Simulation summary

Formula & Symmetry & System & Theory & Calculated band gap [eV] & experiment \\
\hline
MgN$_{3}$O$_{6}$Rb & R3 & - & PBE0 & 5.44 & - \\
tantalum diselenide & R$\bar{3}$m & (0001) in-plane biaxial strain of +3% & LDA+SOC & 0.00 & unstrained TaSe2 (phase not stated): band gap 0 eV (a metal, no gap) \\
Al2AsSb & P3m1 & +1% biaxial strain in the (0001) plane, other dimensions held & HSE & 0.88 & - \\
lithium hafnium chloride & R$\bar{3}$ & - & HSE06+D3 & 5.56 & - \\
ClFRb$_{2}$ & R$\bar{3}$m & - & M06-2X & 8.00 & - \\
Cd$_{2}$HgTe$_{3}$ & P3m1 & - & sX-LDA & 0.57 & - \\
CaNi2AgZn2 & P-3m1 & on the lattice of CaAu2AgZn2 & GGA-PBEsol & 0.00 & - \\
Br$_{6}$F$_{3}$Lu$_{2}$Y & C2/m & - & HSE06+D3(BJ) & 4.84 & - \\
Ge$_{3}$Pb$_{3}$S$_{2}$Se$_{2}$Te$_{2}$ & Cm & keeping the Sn$_{3}$Ge$_{3}$S$_{2}$Se$_{2}$Te$_{2}$ lattice & SG4 & 0.32 & - \\
rock salt scandium nitride & Fm$\bar{3}$m & (110) in-plane biaxial strain of +1.5% & r²SCAN & 0.28 & unstrained ScN (Fm-3m): band gap 0.9 eV \\
AgInLaSr & F$\bar{4}$3m & - & AM05 & 0.00 & - \\
8H-silicon carbide & - & uniaxially strained by +3% along [1$\bar{1}$00], zero transverse strain & HSE & 2.53 & unstrained SiC (8H, P63mc): band gap 2.86 eV (indirect, exciton gap) \\